Calculated properties

Ba₅Ga (space group #123), (1 1 0) facet, thickness t = 5.8 Å by HSE06 → electron work function 2.34 eV
V₂TaMoS₈ (space group #25), sulfur-site arsenic (site 4 of 4), substitution level 1/16 by PBEsol+DMFT → long-time d-shell moment in the paramagnet (maximum over sites) 0.368 Bohr magnetons, maximum short-time (τ = 0) d-shell moment 1.857 Bohr magnetons
Pt₃Ag₇ (space group #25), (1 1 0) facet, thickness t = 9.2 Å by HSE06 → electron work function 4.73 eV
Na₂SnF₆ (sodium hexafluorostannate) (space group #162), sodium-site lead, substitution level 1/6 by r2SCAN → substitution energy E_sub 4.46 eV
Zr₄MnRh₃ (space group #123), (1 1 0) facet, thickness t = 6.8 Å by r²SCAN+rVV10 → electron work function 3.97 eV
BaPd₄Bi₂ (space group #136), neutral bismuth vacancy, 28-atom cell, chemical potentials of the pure elements by r2SCAN → energy of formation 1.31 eV
BaMg₂AgGe (space group #107), germanium-site zinc, substitution level 1/5 by PET-OMat-S (machine-learned potential) → substitution energy E_sub 1.00 eV
ordered Hf₀.₈₇₅Ti₀.₁₂₅C (space group #12), hafnium-site scandium (site 4 of 4), 14.3% Sc-doped by BEEF-vdW → mean density of states in a window of roughly ±0.4 eV centred on E_F 0.208 states/eV per atom
Hf₅C₄N (space group #12), (1 0 0) facet, thickness t = 14.1 Å by HISS → electron work function 4.21 eV
ScPdIn₅ (space group #123) by r2SCAN → a 4.642 Å, lattice parameter c 7.254 Å
Pd₃Se₂ (space group #155), (0001) facet, thickness t = 13.0 Å by HSE06 (remark: doubtful: it includes the strain energy of another functional's geometry) → γ_surf 1.10 J/m²
IrCuO₄ (space group #109) by MACE-MPA-0 (machine-learned potential) → Voigt–Reuss–Hill shear modulus 32.56 GPa, VRH-averaged elastic modulus E 91.98 GPa, single-crystal elastic constant C11 314.7 GPa, single-crystal elastic constant C12 67.30 GPa, single-crystal elastic constant C13 131.2 GPa, single-crystal elastic constant C33 291.4 GPa
VCo₃Si₅ (space group #119), cobalt-site nickel (next to 8 Si), substitution level 1/12 by AM05 (remark: doubtful: it includes the strain energy of another functional's geometry) → substitution energy E_sub -0.04 eV
Y₂SnS (space group #141) by LDA (remark: doubtful: it includes the strain energy of another functional's geometry) → formation enthalpy -1.46 eV per atom
Rb₂LiAsO₄ (space group #4), rubidium-site barium (7-fold site), substitution level 1/8 by PBEsol (remark: doubtful: it relaxed to a cell whose proportions differ from the given one's by over 8%) → substitution energy E_sub -0.32 eV
BaAg2SnS3Se (space group P1) by r2SCAN → mean atomic volume 26.2 Å³ per atom
MgScRhPd (space group #216) by PET-MAD-S 1.6 (machine-learned potential) (remark: without LO-TO splitting) → highest-frequency Γ mode without LO–TO splitting 288 cm^-1
Hf₆ZrN₇ (space group #12), neutral interstitial hydrogen, 42-atom cell, chemical potentials of the pure elements by TM (remark: doubtful: it includes the strain energy of another functional's geometry) → energy of formation 1.15 eV
RbTlZn₂Sb₂ (space group #164), (112̄0) facet, thickness t = 9.0 Å by r2SCAN → calculated minimum direct band gap 0.952 eV
Mg₅Ni (space group #123) by PBEsol (remark: without LO-TO splitting) → highest-frequency Γ mode without LO–TO splitting 287 cm^-1
TiCoGe, (101̄0) thin film, ~10 Å thick, indexed on the ordered crystal's axes, outermost Co replaced by Ni by r2SCAN → mean density of states in a window of roughly ±0.2 eV centred on E_F 0.937 states/eV per atom
PbCdOCl₂ (space group #14), (0 1 0) facet, thickness t = 12.0 Å by r2SCAN → γ_surf 0.22 J/m²
HfPtPd2 (space group I4/mmm), (100) surface, 4.0 Å film by HSE12s → calculated band gap 0.00 eV
Ca₃RhIn₃Ge₂ (space group #189), (101̄0) facet, thickness t = 6.3 Å by r²SCAN+D3(BJ) → electron work function 3.51 eV